Simulation summary

According to LDA, Li<sub>2</sub>ClF (P4/mmm, no. 123) has an excess enthalpy over a mechanical mixture of Fm-3m LiF and Fm-3m LiCl of 203.0 meV per atom. At the PBEsol level, Li<sub>4</sub>ClF<sub>3</sub> (Pm-3m, no. 221) (remark: doubtful: the cell and its end members may not have kept one structure) shows an excess enthalpy over a mechanical mixture of Fm-3m LiF and Fm-3m LiCl of 158.8 meV per atom.